F6NaRb2Ru in No. 225, (1 1 0) facet, 9.0 Å film by PBEsol+DMFT (remark: doubtful: the result may have an error that comes from the set-up or the analysis) → mass enhancement of the quasiparticles 1.000
CoCr2Se4 in No. 12, (0 0 1) facet, 5.4 Å film by PBEsol+DMFT → mass enhancement of the quasiparticles 1.992
LaRh2Si2 in Fmmm by PBEsol+DMFT → mass enhancement of the quasiparticles 1.043
CoLaSr in No. 63, (1 0 0) facet, 5.9 Å film by PBEsol+DMFT (remark: doubtful: a label or description may not fit the structure that was computed) → mass enhancement of the quasiparticles 1.394
Al6FeY2 in No. 225 by PBEsol+DMFT (remark: doubtful: differences from other cells or methods may come from unequal k-meshes, smearings or other settings) → mass enhancement of the quasiparticles 1.449